First-principles data

With HSE12, we obtain for a two-dimensional structure of monoclinic FeCoTe4 [P2/m, monoclinic] (layer count 2) a largest local magnetic moment (spin contribution) of 2.969 μB.

Calculations on the (11-20) surface plane of rhombohedral CsScS2 [R3m, rhombohedral] (slab thickness = 5.7 Å) with MGGAC yield a valence band maximum below the vacuum level of 4.18 eV.